Computed values

amorphous-phase InGaZnO4, In atom (bonded to 6 O; 3.54 Å from the defect) at interstitial H (charge -1; as a hydroxyl; nearest metals Zn at 2.4 Å, Ga at 2.6 Å, In at 2.6 Å, In at 2.9 Å and Zn at 3.2 Å) / LAK on r2SCAN geometries (remark: such values missed their lab check, which had only other elements; a learned potential made the glass; it may ionize in a larger cell; metals trap two of the electrons, and in HSE06 such forms are almost never as stable as charge +1; includes a lasting rearrangement of the glass) / ¹¹⁵In nuclear quadrupole coupling constant (C_Q) -154 MHz